Calculations on the etch step (*O)Si(CH3)3 + HF(g) + HF(g) → (*O)SiF(CH3)2 + CH4(g) + HF(g) (HF replacing CH3, with a second HF as the proton's relay) on SiO2(101) (α-cristobalite) with a trimethylsilyl (TMS) coverage of 2.4 nm⁻², bound through O, and an OH coverage of 2.4 nm⁻² (simulation cell with a 1.63 nm² cross-section parallel to the surface) with RPBE//r2SCAN+rVV10 (remark: not checked against measurements; a better way to the gas may need less) yield a combined desorption energy of the two gas-phase products of -0.19 eV.